C diffusion along the coincidence interface of Rh(111) with N-terminated WC-type TaN(0001), coincidence-site match of 16:13 surface cells, θ = 13.9°, TaN strain 1.5%, 1.5%
functional: PBEsol
remark: the same calculation in r2SCAN missed its lab check; an idealized interface
E$_m$(C_i) along [-101]: 1.47 eV
E$_m$(C_i) along [1-21]: 1.47 eV